First-principles data

Formula	Space group	Case	Theory	Change of the net moment by a vacancy [μB]
AlBe2LiSe4	No. 7	neutral Al vacancy	r²SCAN	1
MnY2KO5	No. 71	neutral O vacancy	r²SCAN+U	0.00